bare Ru(0001) surface, reaction Ru(dmpd)2 → C14H21Ru* + H* (by C-H scission; Ru(dmpd)2 = bis(2,4-dimethylpentadienyl)ruthenium) at a full inhibitor layer of butanethiol (bound by BuSH → C4H9S* + ½ H2; 5.7 per nm²), 1.57 nm² cell, gas at 10 Pa by transition-state theory on r²SCAN+rVV10 (remark: not checked against measurements; a surface atom is drawn up, over an unknown barrier; from a constrained structure, not a true saddle; the final products' energy is unknown; with estimated vibrations) -> log10(r_net / s⁻¹) per site at 150 °C, competing reactions neglected -68.0, log10(r_net / s⁻¹) per site at 250 °C, competing reactions neglected -55.6, log10(r_net / s⁻¹) per site at 350 °C, competing reactions neglected -47.1
cleavage of the Si–N bond by aqueous HF2⁻ in the Si(CH2SiH3)(OH)2-NHSiH3 cluster model of SiCN, 3 further explicit waters, etchant at 1 mol/L, associative path by LC-ωPBE-D3(BJ)/SMD//B3LYP-D4 (remark: this method missed its lab check; in ωB97M-V/SMD it lies below a neighboring minimum, so is no barrier from that side) -> Gibbs energy at 25 °C of the second transition state, where the silicon–nitrogen bond breaks, referenced to infinitely separated reactants 7.4 kJ mol⁻¹